interstitial H in the SiO$_2$/Si(110) interface region, 7.7 Å from interface 1 into the Si, q = +1: bonded to 2 Si, q = -1: bonded to 1 Si by HSE06 (remark: one site in one model; shallow levels aren't counted) -> stable charge with the Fermi level at the VBM of Si 1 e, stable charge with the Fermi level at the CBM of Si -1 e